Calculated properties

Tb2Se3 (Pnma) by hybrid DFT (HSE06) (remark: 4f levels left out) => calculated smallest direct gap 0.92 eV
tetragonal ordered Mg₀.₂Cd₀.₈Se (I-4) by hybrid DFT (HSE06) => calculated smallest direct gap 1.94 eV, calculated band gap including spin-orbit coupling 1.80 eV
spinel cadmium indate by hybrid DFT (HSE06) => calculated smallest direct gap 2.61 eV, calculated band gap including spin-orbit coupling 2.53 eV
trigonal BiGeTe₃ (P-31m) by hybrid DFT (HSE06) => calculated smallest direct gap 1.01 eV, calculated band gap including spin-orbit coupling 0.32 eV